Calculated properties

Task: estimate the r²SCAN result for V3C2N (Immm) (remark: without LO-TO splitting).
Answer: highest-frequency Γ mode without LO–TO splitting 692 cm-1

Q: What does r²SCAN give for Pb5Se4Te (R-3m) (at 8 GPa)?
A: The a-axis length is 4.243 Å, the c-axis lattice parameter is 51.83 Å, the ρ_calc is 9.120 g/cm³, the ⟨dNN⟩ is 2.983 Å, the d_min(Pb–first shell) is 2.967 Å and the maximum first-shell bond length around lead is 3.107 Å.

Task: estimate the HSE result for Ti5NbC6 (P-3m1).
Answer: wavenumber of the lowest-lying optical phonon at the Brillouin zone centre (negative if imaginary) 111.8 cm-1

Q: What does r2SCAN+SOC give for scandium monotelluride (P6_3/mmc)?
A: The near-Fermi-level density of states (DOS, window half-width ≈ 0.2 eV) is 0.596 states/eV per atom.